| Crystal | Space group | System | Method | Result | measured |
|---|---|---|---|---|---|
| cubic V₂CrFe intermetallic | #225 | - | GGA-PBEsol | resistivity at 300 K of a square wire 8 nm wide 33.2 μΩ cm | - |
| monoclinic GeTeO₅ | #15 | temperature: 300, grain: 20 | r²SCAN | lattice thermal conductivity along c at 300 K by the Boltzmann equation in r2SCAN 16.79 W/(m K) | - |
| tetragonal silver gallium aluminum telluride Ag₂GaAlTe₄ | #121 | - | HSE | computed least direct gap 0.91 eV | - |
| cubic indium tantalum tungsten oxide In₂TaW₃O₁₂ | #224 | - | r2SCAN+rVV10 | formation energy -2.15 eV per atom | - |
| cubic ordered Sn₀.₅Ge₀.₁₂₅Si₀.₃₇₅ | #215 | - | r²SCAN | formation energy 0.12 eV per atom | - |
| KSmO2 | R-3m | - | r2SCAN+rVV10 | formation energy -2.96 eV per atom | - |
| rhombohedral PbSn₂Ge₂Te₃SeS | #160 | - | r2SCAN+rVV10 | density 6.46 g/cm³; cohesive energy 3.40 eV/atom | - |
| hexagonal zinc aluminum zirconium nitride ZnAl₃ZrN₅ | #186 | - | HSE | lattice thermal conductivity along a at 300 K by the Boltzmann equation in HSE06 39.53 W/(m K); lattice thermal conductivity along b at 300 K by the Boltzmann equation in HSE06 39.53 W/(m K); lattice thermal conductivity along c at 300 K by the Boltzmann equation in HSE06 13.18 W/(m K); free path beyond which half of the heat is carried at 300 K by the Boltzmann equation in HSE06 41.4 nm; mean lattice thermal conductivity with one isotope of each element at 300 K by the Boltzmann equation in HSE06 31.63 W/(m K); share of the heat-carrying phonons' scattering that is by four-phonon collisions at 300 K by the Boltzmann equation in HSE06 5.2 % | - |
| TlAgMn3Te4 | Ima2 | temperature: 300 | r2SCAN+rVV10 | share of the heat-carrying phonons' scattering that is by four-phonon collisions at 300 K by the Boltzmann equation in r2SCAN 31.5 %; free path beyond which half of the heat is carried at 300 K by the Boltzmann equation in r2SCAN 2.9 nm | - |
| orthorhombic sodium aluminum bismuth antimonide NaAlBiSb₃ | #62 | temperature: 600, bands: hse06, carriers: holes, doping: 19 | strained cells' levels (r2SCAN, without spin-orbit coupling) | holes' deformation potential 2.5 eV | - |
| monoclinic RbTe₂O₆ | #12 | - | r²SCAN | electronic permittivity 4.35; lowest optical vibration at Γ 44 cm⁻¹; highest vibration at Γ, with the longitudinal shift 819 cm⁻¹ | - |
| monoclinic potassium vanadium molybdenum oxide KVMoO₆ | #9 | - | r²SCAN | volume 14.8 Å³ per atom | - |
| Co2Al4O9 | P-3c1 | start: r²SCAN | GW (G₀W₀@r2SCAN) | computed band gap 3.49 eV | - |
| trigonal YGeI | #164 | - | r²SCAN | bulk modulus 21 GPa | - |
| RbNa2PO4 | Pna21 | - | r2SCAN, of the electrons alone, at long wavelengths | birefringence 0.011; refractive index 1.536 | - |
| orthorhombic Ag | #20 | - | r²SCAN | density 10.24 g/cm³; energy above competing phases 32 meV/atom; cohesive energy 2.84 eV/atom; states at Fermi level 0.26 per eV per atom | Ag (Fm-3m): density 10.5 g/cm³ (bulk), cohesive energy 68.3 kcal/mol |